Computed values

ordered GeS₀.₆Se₀.₄ [Imm2] was studied in GGA-PBE, where its average volume per atom equals 21.7 Å3/atom.